DFT results

SnMoO4 (I41md) by HSE -> maximum hole effective mass over all directions 4.1 m0, hole density-of-states effective mass 2.1 m0, NV (300 K) 7.7e+19 cm^-3
Cu2PO4 (P-1) by HSE -> maximum hole effective mass over all directions 45 m0, hole density-of-states effective mass 7.2 m0, NV (300 K) 4.8e+20 cm^-3
Ba2AgSi3 (Fddd) by HSE06+SOC -> maximum hole effective mass over all directions 1.3 m0, hole density-of-states effective mass 2.4 m0, NV (300 K) 9.1e+19 cm^-3
quadruple perovskite BiMn7O12 (Cm) by HSE -> maximum hole effective mass over all directions 4.7 m0, hole density-of-states effective mass 2.5 m0, NV (300 K) 9.7e+19 cm^-3
CuPS (Pnma) by HSE06+SOC -> maximum hole effective mass over all directions 1.0 m0, hole density-of-states effective mass 0.48 m0, NV (300 K) 8.2e+18 cm^-3
Cu2HgSnTe2S2 (C2) by HSE06+SOC -> maximum hole effective mass over all directions 0.95 m0, hole density-of-states effective mass 0.58 m0, NV (300 K) 1.1e+19 cm^-3
Bi3AsTe6 (R3m) by HSE06+SOC -> maximum hole effective mass over all directions 0.33 m0, hole density-of-states effective mass 0.63 m0, NV (300 K) 1.3e+19 cm^-3
bismuth iridium oxide Bi5Ir2O12 (C2/m) by HSE -> maximum hole effective mass over all directions 1.6 m0, hole density-of-states effective mass 0.94 m0, NV (300 K) 2.3e+19 cm^-3
Cu2ZnGeTe3S (Cm) by HSE06+SOC -> maximum hole effective mass over all directions 1.5 m0, hole density-of-states effective mass 0.38 m0, NV (300 K) 6e+18 cm^-3
Hg2CdSe2S (Cmc21) by HSE06+SOC -> maximum hole effective mass over all directions 1.2 m0, hole density-of-states effective mass 0.78 m0, NV (300 K) 1.7e+19 cm^-3
Cu2GeSe3 (Cc) by HSE06+SOC -> maximum hole effective mass over all directions 1.5 m0, hole density-of-states effective mass 0.59 m0, NV (300 K) 1.1e+19 cm^-3 [experiment: Cu2GeSe3 (Imm2): hole mass = 0.4 m_e]
tricobalt tetraselenide (C2/m) by HSE -> maximum hole effective mass over all directions 0.73 m0, hole density-of-states effective mass 0.43 m0, NV (300 K) 7.2e+18 cm^-3